Relaxed structures from a DFT study of Al(N(CH3)2)3 adsorbed on Al-terminated θ-CuAl2(001) precovered with 2.2 Me-amd per nm²

They can include metastable forms and reference structures, such as a clean host or a free molecule. Learned potentials proposed many of the starting structures, and made any amorphous part.

A slab (Al81C22Cu30H54N11), relaxed in rev-vdW-DF2 with the first 60 atoms held:
198
Lattice="13.5152 0 0 0 13.5152 0 0 0 30" pbc="T T F"
Al 2.275 0.068 6
Al 5.474 0.428 6
Al 13.447 2.275 6
Al 3.131 2.635 6
Al 7.681 2.771 6
Al 10.88 3.131 6
Al 5.338 4.978 6
Al 8.537 5.338 6
Al 13.087 5.474 6
Al 2.771 5.834 6
Al 10.744 7.681 6
Al 0.428 8.041 6
Al 4.978 8.177 6
Al 8.177 8.537 6
Al 2.635 10.384 6
Al 5.834 10.744 6
Al 10.384 10.88 6
Al 0.068 11.24 6
Al 8.041 13.087 6
Al 11.24 13.447 6
Cu 0 0 7.218
Cu 9.461 1.352 7.218
Cu 5.406 2.703 7.218
Cu 1.352 4.055 7.218
Cu 10.812 5.406 7.218
Cu 6.758 6.758 7.218
Cu 2.703 8.109 7.218
Cu 12.164 9.461 7.218
Cu 8.109 10.812 7.218
Cu 4.055 12.164 7.218
Al 3.987 0.924 8.435
Al 7.186 1.284 8.435
Al 11.736 1.419 8.435
Al 1.419 1.779 8.435
Al 9.393 3.627 8.435
Al 12.591 3.987 8.435
Al 3.627 4.122 8.435
Al 6.826 4.482 8.435
Al 1.284 6.33 8.435
Al 4.482 6.69 8.435
Al 9.033 6.826 8.435
Al 12.232 7.186 8.435
Al 6.69 9.033 8.435
Al 9.889 9.393 8.435
Al 0.924 9.529 8.435
Al 4.122 9.889 8.435
Al 12.096 11.736 8.435
Al 1.779 12.096 8.435
Al 6.33 12.232 8.435
Al 9.529 12.591 8.435
Cu 0 0 9.653
Cu 9.461 1.352 9.653
Cu 5.406 2.703 9.653
Cu 1.352 4.055 9.653
Cu 10.812 5.406 9.653
Cu 6.758 6.758 9.653
Cu 2.703 8.109 9.653
Cu 12.164 9.461 9.653
Cu 8.109 10.812 9.653
Cu 4.055 12.164 9.653
Al 3.127 2.566 10.746
Al 8.249 8.498 10.736
Al 2.289 0.041 10.836
Al 13.433 2.242 10.798
Al 7.717 2.798 10.826
Al 10.881 3.138 10.796
Al 5.322 4.98 10.757
Al 2.783 5.817 10.782
Al 10.785 7.654 10.835
Al 4.973 8.15 10.815
Al 2.576 10.383 10.761
Al 5.822 10.716 10.753
Al 0.05 11.219 10.819
Al 8.035 13.105 10.837
Al 5.488 0.402 10.889
Al 8.565 5.341 10.867
Al 13.115 5.508 10.874
Al 0.432 8.037 10.865
Al 10.421 10.918 10.852
Al 11.264 13.482 10.857
Cu 5.448 2.622 12.099
Cu 1.339 4.022 12.097
Cu 6.743 6.741 12.137
Cu 2.691 8.05 12.137
Cu 8.138 10.819 12.115
Cu 0.04 13.462 12.119
Cu 9.544 1.439 12.198
Cu 10.869 5.423 12.177
Cu 12.176 9.461 12.178
Cu 4.056 12.207 12.179
Al 3.714 4.157 12.88
Al 6.671 9.018 12.94
Al 4.144 9.838 12.937
Al 1.623 1.703 13.008
Al 12.509 3.647 12.95
Al 6.868 4.425 12.974
Al 9.803 9.118 12.962
Al 1.724 11.834 13.006
Al 9.658 12.585 13
Al 7.251 1.119 13.095
Al 12.418 7.154 13.159
Al 9.453 3.703 13.311
Al 4.505 6.73 13.282
Al 12.214 11.702 13.309
Al 6.204 11.794 13.297
Al 4.145 0.949 13.401
Al 1.717 6.114 13.361
Al 8.978 6.605 13.385
Al 0.876 9.318 13.352
Al 11.835 1.08 13.477
H 11.449 5.461 15.116
N 12.68 7.147 15.12
H 0.647 4.359 15.167
N 2.221 5.729 15.246
N 4.287 6.808 15.247
N 0.816 8.794 15.243
H 11.481 9.841 15.228
H 9.679 1.893 15.304
H 5.824 2.833 15.34
N 9.368 3.959 15.273
N 8.855 6.239 15.316
H 6.157 7.707 15.333
N 6.165 11.749 15.303
N 12.108 11.839 15.268
N 12.245 0.655 15.384
N 4.648 1.05 15.448
H 2.545 9.938 15.396
H 8.263 11.383 15.445
H 4.058 11.577 15.415
Al 6.414 0.18 15.471
H 4.072 3.11 15.48
H 8.437 8.274 15.477
H 12.483 2.716 15.626
H 7.225 9.952 15.643
C 4.904 2.463 15.823
C 11.92 6.13 15.848
C 13.512 7.922 15.836
H 3.067 13.175 15.829
C 1.427 4.674 15.877
C 9.036 5.065 15.944
C 3.317 6.151 15.896
H 4.948 10.111 15.875
C 7.316 11.027 15.879
C 4.951 11.213 15.938
C 9.415 2.696 16.007
C 5.443 7.236 16.021
C 11.688 10.626 15.974
C 12.256 12.965 15.975
H 2.661 1.35 16.134
H 2.033 3.779 16.103
C 8.684 7.433 16.14
C 1.813 9.471 16.069
C 3.468 0.601 16.225
C 12.678 1.794 16.195
H 0.249 1.756 16.4
H 8.438 2.431 16.443
H 9.164 13.362 16.366
H 12.55 5.517 16.508
H 5.957 6.386 16.505
H 11.128 6.581 16.462
H 10.763 10.791 16.555
H 9.616 7.72 16.666
H 2.356 8.771 16.726
H 12.464 10.238 16.651
H 1.378 10.283 16.685
H 10.179 2.707 16.8
H 0.932 4.995 16.808
H 5.186 7.978 16.8
H 5.004 2.572 16.919
H 7.892 7.335 16.897
H 7.344 11.15 16.976
H 4.9 11.504 17.007
N 7.258 0.402 17.101
H 12.145 1.865 17.157
C 8.637 0.023 17.32
H 3.705 0.47 17.297
C 0.011 7.797 17.343
C 8.83 5.021 17.442
C 3.521 5.812 17.354
H 4.294 5.03 17.461
C 12.446 12.897 17.475
H 7.773 5.229 17.682
H 0.71 7.011 17.672
H 12.533 7.537 17.73
H 2.61 5.446 17.834
H 0.329 8.732 17.817
H 12.502 11.868 17.84
H 13.378 13.41 17.757
H 9.199 0.812 17.869
H 9.086 4.054 17.88
H 9.427 5.796 17.944
H 3.878 6.689 17.913
H 8.732 12.613 17.933
H 11.624 13.405 18.004
H 5.553 0.95 18.224
C 6.615 0.704 18.359
H 7.093 1.568 18.877
H 6.665 13.364 19.072

A slab (Al81C22Cu30H54N11), relaxed in rev-vdW-DF2 with the first 60 atoms held:
198
Lattice="13.5152 0 0 0 13.5152 0 0 0 30" pbc="T T F"
Al 2.275 0.068 6
Al 5.474 0.428 6
Al 13.447 2.275 6
Al 3.131 2.635 6
Al 7.681 2.771 6
Al 10.88 3.131 6
Al 5.338 4.978 6
Al 8.537 5.338 6
Al 13.087 5.474 6
Al 2.771 5.834 6
Al 10.744 7.681 6
Al 0.428 8.041 6
Al 4.978 8.177 6
Al 8.177 8.537 6
Al 2.635 10.384 6
Al 5.834 10.744 6
Al 10.384 10.88 6
Al 0.068 11.24 6
Al 8.041 13.087 6
Al 11.24 13.447 6
Cu 0 0 7.218
Cu 9.461 1.352 7.218
Cu 5.406 2.703 7.218
Cu 1.352 4.055 7.218
Cu 10.812 5.406 7.218
Cu 6.758 6.758 7.218
Cu 2.703 8.109 7.218
Cu 12.164 9.461 7.218
Cu 8.109 10.812 7.218
Cu 4.055 12.164 7.218
Al 3.987 0.924 8.435
Al 7.186 1.284 8.435
Al 11.736 1.419 8.435
Al 1.419 1.779 8.435
Al 9.393 3.627 8.435
Al 12.591 3.987 8.435
Al 3.627 4.122 8.435
Al 6.826 4.482 8.435
Al 1.284 6.33 8.435
Al 4.482 6.69 8.435
Al 9.033 6.826 8.435
Al 12.232 7.186 8.435
Al 6.69 9.033 8.435
Al 9.889 9.393 8.435
Al 0.924 9.529 8.435
Al 4.122 9.889 8.435
Al 12.096 11.736 8.435
Al 1.779 12.096 8.435
Al 6.33 12.232 8.435
Al 9.529 12.591 8.435
Cu 0 0 9.653
Cu 9.461 1.352 9.653
Cu 5.406 2.703 9.653
Cu 1.352 4.055 9.653
Cu 10.812 5.406 9.653
Cu 6.758 6.758 9.653
Cu 2.703 8.109 9.653
Cu 12.164 9.461 9.653
Cu 8.109 10.812 9.653
Cu 4.055 12.164 9.653
Al 3.125 2.564 10.745
Al 8.25 8.497 10.734
Al 2.288 0.039 10.839
Al 13.431 2.242 10.797
Al 7.715 2.798 10.828
Al 10.879 3.139 10.798
Al 5.319 4.98 10.755
Al 2.78 5.818 10.784
Al 10.787 7.653 10.836
Al 4.973 8.151 10.815
Al 2.577 10.382 10.762
Al 5.822 10.715 10.753
Al 10.423 10.92 10.85
Al 0.05 11.218 10.819
Al 8.033 13.107 10.838
Al 5.487 0.4 10.89
Al 8.564 5.342 10.87
Al 13.113 5.508 10.874
Al 0.431 8.036 10.865
Al 11.264 13.483 10.857
Cu 5.444 2.619 12.1
Cu 1.336 4.023 12.095
Cu 6.74 6.741 12.136
Cu 2.691 8.051 12.137
Cu 8.138 10.82 12.112
Cu 0.039 13.46 12.119
Cu 9.542 1.441 12.202
Cu 10.864 5.427 12.18
Cu 12.177 9.459 12.18
Cu 4.055 12.202 12.18
Al 3.708 4.153 12.878
Al 6.679 9.016 12.943
Al 4.149 9.833 12.937
Al 1.616 1.706 13.008
Al 12.505 3.649 12.951
Al 6.857 4.426 12.974
Al 9.804 9.123 12.955
Al 1.721 11.827 13.007
Al 9.66 12.586 12.997
Al 7.249 1.123 13.101
Al 12.417 7.15 13.168
Al 9.443 3.709 13.309
Al 4.502 6.724 13.277
Al 12.215 11.701 13.31
Al 6.205 11.791 13.297
Al 4.136 0.942 13.394
Al 1.708 6.116 13.361
Al 8.97 6.616 13.392
Al 0.873 9.309 13.358
Al 11.835 1.08 13.476
H 11.43 5.462 15.128
N 12.668 7.144 15.133
H 0.635 4.363 15.166
N 2.221 5.721 15.244
N 4.291 6.792 15.242
N 0.814 8.783 15.248
H 11.493 9.837 15.228
H 5.784 2.831 15.347
N 9.35 3.978 15.269
N 8.849 6.264 15.33
H 6.158 7.696 15.325
N 6.177 11.747 15.303
N 12.106 11.839 15.269
N 12.229 0.657 15.385
N 4.628 1.035 15.441
H 9.787 1.935 15.362
H 2.553 9.913 15.397
H 8.281 11.414 15.438
H 4.073 11.547 15.43
Al 6.401 0.181 15.472
H 4.027 3.086 15.474
H 8.704 8.335 15.483
H 12.447 2.719 15.629
H 7.269 9.963 15.627
C 4.865 2.449 15.822
C 13.509 7.912 15.845
H 3.058 13.14 15.801
C 1.421 4.669 15.873
C 9.002 5.079 15.945
C 3.321 6.135 15.891
C 11.915 6.122 15.86
H 4.984 10.092 15.885
C 7.341 11.038 15.872
C 4.974 11.195 15.947
C 9.407 2.729 16.021
C 5.451 7.214 16.013
C 11.694 10.622 15.974
C 12.242 12.967 15.977
H 2.634 1.309 16.118
H 2.02 3.768 16.093
C 1.819 9.452 16.071
C 3.448 0.567 16.208
C 12.636 1.8 16.204
C 8.728 7.465 16.156
H 0.203 1.771 16.433
H 8.411 2.407 16.369
H 9.146 13.397 16.39
H 12.553 5.498 16.503
H 5.974 6.36 16.483
H 11.133 6.565 16.493
H 10.768 10.781 16.556
H 2.359 8.748 16.728
H 12.473 10.24 16.651
H 1.392 10.267 16.688
H 0.933 4.991 16.808
H 7.82 7.488 16.778
H 9.595 7.609 16.828
H 5.196 7.946 16.802
H 4.953 2.557 16.919
H 10.081 2.8 16.89
H 7.37 11.154 16.969
H 4.926 11.487 17.016
N 7.23 0.419 17.108
H 12.08 1.869 17.153
C 8.611 0.055 17.34
H 3.68 0.428 17.28
C 3.533 5.787 17.346
H 4.318 5.017 17.445
C 8.766 4.956 17.433
C 0.02 7.785 17.352
C 12.416 12.9 17.478
H 8.059 4.136 17.636
H 0.741 7.016 17.675
H 12.552 7.503 17.747
H 2.628 5.404 17.826
H 0.32 8.727 17.825
H 12.485 11.873 17.844
H 13.336 13.429 17.772
H 9.16 0.85 17.891
H 8.368 5.872 17.875
H 3.878 6.664 17.911
H 9.701 4.701 17.96
H 8.71 12.646 17.954
H 11.58 13.395 17.998
H 5.51 0.949 18.217
C 6.575 0.72 18.36
H 7.037 1.594 18.875
H 6.634 13.386 19.079

A slab (Al81C22Cu30H54N11), relaxed in rev-vdW-DF2 with the first 60 atoms held:
198
Lattice="13.5152 0 0 0 13.5152 0 0 0 30" pbc="T T F"
Al 2.275 0.068 6
Al 5.474 0.428 6
Al 13.447 2.275 6
Al 3.131 2.635 6
Al 7.681 2.771 6
Al 10.88 3.131 6
Al 5.338 4.978 6
Al 8.537 5.338 6
Al 13.087 5.474 6
Al 2.771 5.834 6
Al 10.744 7.681 6
Al 0.428 8.041 6
Al 4.978 8.177 6
Al 8.177 8.537 6
Al 2.635 10.384 6
Al 5.834 10.744 6
Al 10.384 10.88 6
Al 0.068 11.24 6
Al 8.041 13.087 6
Al 11.24 13.447 6
Cu 0 0 7.218
Cu 9.461 1.352 7.218
Cu 5.406 2.703 7.218
Cu 1.352 4.055 7.218
Cu 10.812 5.406 7.218
Cu 6.758 6.758 7.218
Cu 2.703 8.109 7.218
Cu 12.164 9.461 7.218
Cu 8.109 10.812 7.218
Cu 4.055 12.164 7.218
Al 3.987 0.924 8.435
Al 7.186 1.284 8.435
Al 11.736 1.419 8.435
Al 1.419 1.779 8.435
Al 9.393 3.627 8.435
Al 12.591 3.987 8.435
Al 3.627 4.122 8.435
Al 6.826 4.482 8.435
Al 1.284 6.33 8.435
Al 4.482 6.69 8.435
Al 9.033 6.826 8.435
Al 12.232 7.186 8.435
Al 6.69 9.033 8.435
Al 9.889 9.393 8.435
Al 0.924 9.529 8.435
Al 4.122 9.889 8.435
Al 12.096 11.736 8.435
Al 1.779 12.096 8.435
Al 6.33 12.232 8.435
Al 9.529 12.591 8.435
Cu 0 0 9.653
Cu 9.461 1.352 9.653
Cu 5.406 2.703 9.653
Cu 1.352 4.055 9.653
Cu 10.812 5.406 9.653
Cu 6.758 6.758 9.653
Cu 2.703 8.109 9.653
Cu 12.164 9.461 9.653
Cu 8.109 10.812 9.653
Cu 4.055 12.164 9.653
Al 10.907 3.105 10.747
Al 10.414 10.957 10.726
Al 2.283 0.092 10.81
Al 5.453 0.409 10.812
Al 13.461 2.25 10.788
Al 3.114 2.58 10.832
Al 5.339 4.992 10.779
Al 2.795 5.84 10.775
Al 10.743 7.69 10.792
Al 0.439 8.025 10.827
Al 5.015 8.255 10.771
Al 8.161 8.54 10.833
Al 2.669 10.395 10.847
Al 0.08 11.261 10.827
Al 7.997 13.081 10.783
Al 7.684 2.778 10.897
Al 8.549 5.298 10.855
Al 13.128 5.493 10.9
Al 5.828 10.766 10.915
Al 11.239 13.477 10.855
Cu 5.4 2.668 12.118
Cu 1.338 4.017 12.141
Cu 10.895 5.414 12.11
Cu 6.822 6.757 12.139
Cu 2.738 8.143 12.133
Cu 12.201 9.507 12.125
Cu 8.062 10.781 12.107
Cu 13.461 0.035 12.165
Cu 9.439 1.363 12.161
Cu 4.069 12.165 12.157
Al 12.475 3.601 12.935
Al 3.677 4.26 12.914
Al 7.097 0.988 12.976
Al 4.556 6.782 13.037
Al 9.14 6.926 13.008
Al 9.918 9.431 12.958
Al 0.985 9.634 12.997
Al 1.77 12.132 13.017
Al 9.633 12.469 12.951
Al 9.493 3.674 13.128
Al 6.725 4.479 13.142
Al 12.328 7.224 13.09
Al 4.013 0.917 13.224
Al 1.375 1.776 13.245
Al 1.472 6.273 13.181
Al 6.776 8.976 13.357
Al 4.1 9.908 13.357
Al 12.22 11.7 13.352
Al 6.267 11.963 13.437
Al 11.558 1.052 13.466
N 9.261 4.175 15.041
H 11.179 4.987 15.026
N 6.935 4.19 15.087
N 1.163 6.155 15.126
N 12.585 7.186 15.057
N 3.855 1.116 15.195
N 1.594 1.752 15.22
H 4.896 3.746 15.249
N 11.185 0.4 15.311
H 9.611 1.773 15.286
H 11.214 8.738 15.257
N 12.382 11.908 15.315
H 5.938 1.06 15.388
H 13.222 2.625 15.421
H 3.13 5.506 15.35
N 7.013 9.004 15.396
N 3.919 10.059 15.441
H 13.366 10.067 15.454
H 8.601 10.421 15.501
H 3.535 12.145 15.5
H 5.779 7.291 15.585
H 3.827 7.946 15.599
Al 5.819 10.572 15.596
C 8.108 4.166 15.727
C 0.043 6.554 15.733
H 9.085 8.718 15.741
H 2.092 11.122 15.668
C 10.492 4.527 15.751
C 11.529 7.844 15.819
H 2.27 8.767 15.808
C 2.708 1.349 15.851
C 5.706 4.147 15.877
C 2.202 5.52 15.939
H 7.499 7.004 15.922
H 10.633 7.21 15.932
C 3.154 11.217 15.949
C 5.049 0.869 16.009
C 10.131 1.136 16.012
C 6.674 7.731 16.049
C 3.352 8.837 16.032
C 8.302 9.461 15.956
C 11.716 12.87 15.966
C 0.448 2.115 16.055
C 12.962 10.84 16.126
H 11.004 3.652 16.186
H 1.96 4.471 16.188
H 5.407 5.158 16.208
H 5.117 13.339 16.358
H 9.379 0.46 16.451
H 13.463 1.237 16.497
H 10.308 5.262 16.549
H 7.521 12.656 16.543
H 10.525 1.782 16.818
H 5.788 3.504 16.763
H 11.863 8.177 16.812
H 12.218 10.365 16.785
H 0.279 11.202 16.755
H 5.099 1.535 16.884
H 0.729 2.803 16.872
H 2.4 6.076 16.871
H 6.491 7.87 17.134
H 3.481 8.812 17.132
H 8.223 9.6 17.051
H 3.231 11.295 17.051
C 8.115 4.101 17.238
C 13.388 6.273 17.211
N 6.12 11.278 17.279
C 2.665 1.142 17.351
H 0.31 5.299 17.464
H 12.333 6.258 17.5
C 7.163 12.248 17.504
C 11.502 12.739 17.458
H 7.589 3.19 17.564
H 9.126 4.059 17.65
H 3.393 0.386 17.666
H 1.669 0.815 17.671
H 7.584 4.957 17.683
H 10.688 12.022 17.672
H 0.385 7.032 17.827
H 11.235 0.178 17.921
H 2.895 2.075 17.893
H 8.044 11.819 18.038
H 12.405 12.36 17.953
H 6.813 13.106 18.125
H 4.834 9.991 18.345
C 5.614 10.747 18.522
H 6.409 10.261 19.136
H 5.168 11.539 19.166

A slab (Al81C22Cu30H54N11), relaxed in rev-vdW-DF2 with the first 60 atoms held:
198
Lattice="13.5152 0 0 0 13.5152 0 0 0 30" pbc="T T F"
Al 2.275 0.068 6
Al 5.474 0.428 6
Al 13.447 2.275 6
Al 3.131 2.635 6
Al 7.681 2.771 6
Al 10.88 3.131 6
Al 5.338 4.978 6
Al 8.537 5.338 6
Al 13.087 5.474 6
Al 2.771 5.834 6
Al 10.744 7.681 6
Al 0.428 8.041 6
Al 4.978 8.177 6
Al 8.177 8.537 6
Al 2.635 10.384 6
Al 5.834 10.744 6
Al 10.384 10.88 6
Al 0.068 11.24 6
Al 8.041 13.087 6
Al 11.24 13.447 6
Cu 0 0 7.218
Cu 9.461 1.352 7.218
Cu 5.406 2.703 7.218
Cu 1.352 4.055 7.218
Cu 10.812 5.406 7.218
Cu 6.758 6.758 7.218
Cu 2.703 8.109 7.218
Cu 12.164 9.461 7.218
Cu 8.109 10.812 7.218
Cu 4.055 12.164 7.218
Al 3.987 0.924 8.435
Al 7.186 1.284 8.435
Al 11.736 1.419 8.435
Al 1.419 1.779 8.435
Al 9.393 3.627 8.435
Al 12.591 3.987 8.435
Al 3.627 4.122 8.435
Al 6.826 4.482 8.435
Al 1.284 6.33 8.435
Al 4.482 6.69 8.435
Al 9.033 6.826 8.435
Al 12.232 7.186 8.435
Al 6.69 9.033 8.435
Al 9.889 9.393 8.435
Al 0.924 9.529 8.435
Al 4.122 9.889 8.435
Al 12.096 11.736 8.435
Al 1.779 12.096 8.435
Al 6.33 12.232 8.435
Al 9.529 12.591 8.435
Cu 0 0 9.653
Cu 9.461 1.352 9.653
Cu 5.406 2.703 9.653
Cu 1.352 4.055 9.653
Cu 10.812 5.406 9.653
Cu 6.758 6.758 9.653
Cu 2.703 8.109 9.653
Cu 12.164 9.461 9.653
Cu 8.109 10.812 9.653
Cu 4.055 12.164 9.653
Al 11.233 13.385 10.683
Al 2.301 0.121 10.824
Al 3.128 2.631 10.825
Al 7.687 2.783 10.833
Al 13.083 5.454 10.799
Al 2.789 5.847 10.826
Al 10.754 7.656 10.828
Al 0.441 8.011 10.833
Al 8.224 8.495 10.754
Al 2.577 10.393 10.771
Al 5.824 10.712 10.757
Al 10.416 10.836 10.781
Al 0.044 11.207 10.838
Al 13.434 2.273 10.897
Al 10.894 3.113 10.879
Al 5.347 4.97 10.887
Al 8.534 5.307 10.885
Al 4.965 8.123 10.867
Al 7.937 13.11 10.868
Al 5.422 0.499 10.986
Cu 9.466 1.276 12.083
Cu 1.334 4.104 12.086
Cu 10.795 5.415 12.126
Cu 12.187 9.4 12.144
Cu 8.141 10.814 12.084
Cu 0.016 13.459 12.091
Cu 5.426 2.751 12.215
Cu 6.726 6.699 12.173
Cu 2.665 8.119 12.174
Cu 4.104 12.25 12.19
Al 1.773 11.972 12.934
Al 9.817 12.43 12.87
Al 3.609 4.187 13.028
Al 12.481 7.034 13.014
Al 6.715 9.006 12.991
Al 9.834 9.186 12.978
Al 4.201 9.889 12.951
Al 11.632 0.919 13.155
Al 7.261 1.391 13.212
Al 1.219 1.827 13.266
Al 9.671 3.416 13.302
Al 12.654 4.085 13.333
Al 7.098 4.46 13.294
Al 4.438 6.736 13.34
Al 0.872 9.45 13.326
Al 6.302 11.846 13.304
Al 3.804 1.025 13.375
Al 1.565 6.249 13.445
Al 8.954 6.705 13.358
Al 12.339 11.531 13.431
N 13.45 2.625 14.597
N 11.182 3.336 14.607
C 12.042 2.115 14.759
H 5.719 3.315 15.229
N 7.08 4.863 15.246
H 3.611 12.183 15.221
H 8.549 12.683 15.211
N 8.741 6.493 15.302
N 4.209 6.932 15.296
H 2.854 9.158 15.256
N 0.845 9.739 15.282
N 6.546 11.956 15.308
Al 6.199 0.387 15.409
N 4.258 0.679 15.409
N 1.945 6.319 15.395
H 6.186 7.612 15.383
H 8.402 10.908 15.379
N 12.412 11.024 15.353
H 10.491 5.069 15.541
H 10.35 7.822 15.467
H 10.609 12.042 15.541
H 3.755 2.757 15.604
H 1.565 3.49 15.605
H 13.417 5.934 15.595
C 7.973 11.875 15.696
C 0.654 2.919 15.847
C 10.943 4.116 15.836
H 4.843 10.75 15.764
H 2.356 13.305 15.774
C 7.884 5.673 15.934
C 3.432 13.055 15.863
C 11.818 1.33 16.044
C 6.131 4.024 15.959
C 3.107 6.619 15.995
C 2.104 9.503 15.985
C 13.386 10.347 15.973
H 12.515 0.477 16.079
H 10.794 0.928 16.069
C 9.605 7.345 16.123
C 5.343 7.432 16.066
H 6.412 10.003 16.096
C 5.853 10.953 16.137
H 8.59 1.817 16.181
C 3.891 1.865 16.237
C 0.753 6.196 16.24
C 11.264 11.423 16.165
H 0.959 1.988 16.357
H 11.863 4.339 16.398
H 5.277 4.606 16.353
H 10.244 3.599 16.519
H 2.484 10.425 16.459
H 10.68 10.547 16.503
H 0.063 3.504 16.565
H 9.039 8.16 16.614
H 5.099 8.388 16.561
H 2.938 1.681 16.749
H 0.493 7.155 16.726
H 6.578 3.428 16.767
H 5.672 6.729 16.844
H 2.019 8.732 16.763
H 8.082 11.991 16.79
H 10.148 6.781 16.901
H 3.637 12.787 16.916
N 6.892 0.923 17.032
H 11.964 1.922 16.965
H 4.658 2.083 16.996
H 0.845 5.419 17.013
H 11.545 12.019 17.049
C 8.216 1.476 17.162
H 5.8 11.278 17.194
C 7.885 5.663 17.446
C 3.217 6.595 17.507
C 13.382 10.298 17.485
H 8.953 0.742 17.569
H 8.796 5.162 17.814
H 3.913 5.795 17.81
H 7.894 6.685 17.848
H 12.411 9.933 17.849
H 8.242 2.349 17.855
H 7.024 5.134 17.865
H 3.633 7.535 17.896
H 0.645 9.643 17.885
H 0.01 11.304 17.913
H 2.264 6.415 18.005
H 5.348 0.097 18.214
C 6.364 0.513 18.312
H 6.992 13.252 18.81
H 6.3 1.364 19.029

A slab (Al81C22Cu30H54N11), relaxed in rev-vdW-DF2 with the first 60 atoms held:
198
Lattice="13.5152 0 0 0 13.5152 0 0 0 30" pbc="T T F"
Al 2.275 0.068 6
Al 5.474 0.428 6
Al 13.447 2.275 6
Al 3.131 2.635 6
Al 7.681 2.771 6
Al 10.88 3.131 6
Al 5.338 4.978 6
Al 8.537 5.338 6
Al 13.087 5.474 6
Al 2.771 5.834 6
Al 10.744 7.681 6
Al 0.428 8.041 6
Al 4.978 8.177 6
Al 8.177 8.537 6
Al 2.635 10.384 6
Al 5.834 10.744 6
Al 10.384 10.88 6
Al 0.068 11.24 6
Al 8.041 13.087 6
Al 11.24 13.447 6
Cu 0 0 7.218
Cu 9.461 1.352 7.218
Cu 5.406 2.703 7.218
Cu 1.352 4.055 7.218
Cu 10.812 5.406 7.218
Cu 6.758 6.758 7.218
Cu 2.703 8.109 7.218
Cu 12.164 9.461 7.218
Cu 8.109 10.812 7.218
Cu 4.055 12.164 7.218
Al 3.987 0.924 8.435
Al 7.186 1.284 8.435
Al 11.736 1.419 8.435
Al 1.419 1.779 8.435
Al 9.393 3.627 8.435
Al 12.591 3.987 8.435
Al 3.627 4.122 8.435
Al 6.826 4.482 8.435
Al 1.284 6.33 8.435
Al 4.482 6.69 8.435
Al 9.033 6.826 8.435
Al 12.232 7.186 8.435
Al 6.69 9.033 8.435
Al 9.889 9.393 8.435
Al 0.924 9.529 8.435
Al 4.122 9.889 8.435
Al 12.096 11.736 8.435
Al 1.779 12.096 8.435
Al 6.33 12.232 8.435
Al 9.529 12.591 8.435
Cu 0 0 9.653
Cu 9.461 1.352 9.653
Cu 5.406 2.703 9.653
Cu 1.352 4.055 9.653
Cu 10.812 5.406 9.653
Cu 6.758 6.758 9.653
Cu 2.703 8.109 9.653
Cu 12.164 9.461 9.653
Cu 8.109 10.812 9.653
Cu 4.055 12.164 9.653
Al 2.253 0.055 10.833
Al 5.509 0.413 10.79
Al 13.406 2.274 10.784
Al 3.1 2.632 10.825
Al 7.687 2.798 10.802
Al 10.886 3.113 10.798
Al 5.286 4.99 10.772
Al 13.079 5.454 10.836
Al 10.736 7.669 10.85
Al 0.43 7.986 10.769
Al 5.005 8.191 10.778
Al 8.193 8.542 10.838
Al 2.62 10.388 10.814
Al 5.842 10.716 10.787
Al 10.407 10.906 10.808
Al 0.063 11.242 10.822
Al 8.554 5.35 10.857
Al 2.747 5.821 10.863
Al 8.075 13.066 10.883
Al 11.237 13.421 10.864
Cu 9.469 1.298 12.129
Cu 5.342 2.731 12.133
Cu 1.322 4.072 12.143
Cu 6.804 6.762 12.094
Cu 2.729 8.078 12.117
Cu 12.198 9.431 12.109
Cu 13.479 13.494 12.141
Cu 10.805 5.421 12.184
Cu 8.116 10.813 12.177
Cu 3.997 12.121 12.157
Al 1.009 9.6 12.941
Al 3.867 0.938 12.973
Al 9.317 3.587 13.049
Al 12.497 3.725 13.026
Al 4.522 6.577 12.975
Al 12.531 7.087 13.048
Al 9.911 9.305 13.004
Al 4.404 9.776 12.995
Al 6.308 12.299 13.037
Al 7.149 1.282 13.08
Al 1.368 1.785 13.07
Al 6.814 4.468 13.074
Al 9.705 12.505 13.207
Al 3.538 4.048 13.305
Al 9.003 6.792 13.299
Al 1.759 12.184 13.308
Al 11.624 1.188 13.376
Al 1.558 6.215 13.427
Al 6.937 8.866 13.409
Al 12.403 11.601 13.374
N 9.549 12.809 15.147
N 8.694 6.704 15.228
H 8.19 11.235 15.201
N 11.366 0.762 15.267
H 4.465 2.34 15.344
N 3.398 4.138 15.261
H 10.339 5.418 15.303
N 2.215 6.159 15.291
N 7.167 8.484 15.334
H 11.219 10.139 15.323
N 12.926 11.352 15.273
N 1.573 12.257 15.259
H 3.574 12.858 15.33
H 1.275 8.028 15.361
H 13.271 1.583 15.551
H 5.999 10.198 15.611
C 10.352 0.103 15.848
C 2.967 5.234 15.906
C 7.849 7.481 15.916
C 0.516 11.76 15.919
C 8.553 12.025 15.873
C 4.162 3.148 16.024
C 9.531 5.758 15.968
C 1.898 7.397 16.014
C 11.961 10.546 16.028
C 2.754 12.649 16.032
C 12.373 1.352 16.148
C 6.348 9.338 16.2
H 7.679 12.631 16.176
H 8.97 4.859 16.285
H 13.01 5.679 16.271
H 2.803 7.981 16.262
H 5.085 3.566 16.467
H 12.439 9.686 16.529
H 2.58 0.053 16.621
H 12.039 2.3 16.604
H 5.44 8.822 16.567
H 3.098 11.85 16.712
H 3.557 2.696 16.831
H 11.407 11.132 16.782
H 8.976 11.534 16.768
H 0.226 4.186 16.901
H 9.999 6.221 16.85
H 1.32 7.2 16.934
H 12.675 0.658 16.95
H 11.996 4.501 17.141
C 13.001 4.971 17.125
H 6.913 9.72 17.067
C 10.108 0.284 17.331
C 3.458 5.463 17.314
H 4.538 5.697 17.283
C 7.666 7.228 17.396
C 0.603 11.59 17.419
H 9.036 0.226 17.555
H 7.846 6.176 17.644
H 10.478 1.257 17.673
H 6.654 7.491 17.723
H 1.112 10.641 17.67
H 2.954 6.296 17.814
H 12.443 7.498 17.811
H 3.348 4.558 17.926
H 13.128 11.565 17.886
H 1.181 12.4 17.88
H 10.612 13.023 17.931
H 8.372 7.835 17.991
H 1.144 1.734 18.306
N 13.308 5.641 18.38
C 12.411 6.754 18.635
H 11.356 6.421 18.724
H 13.209 2.63 18.834
C 0.678 2.265 19.163
H 3.342 2.329 19.333
H 1.554 7.893 19.302
N 1.507 3.36 19.633
Al 1.022 5.082 19.551
H 12.676 7.268 19.571
H 0.509 1.511 19.959
C 2.793 2.895 20.116
C 1.972 7.674 20.296
H 3.048 7.95 20.276
H 3.429 3.739 20.422
N 1.785 6.278 20.643
H 2.688 2.216 20.986
H 1.48 8.351 21.025
C 2.328 5.965 21.952
H 3.421 6.153 22.003
H 2.155 4.91 22.207
H 1.858 6.582 22.745
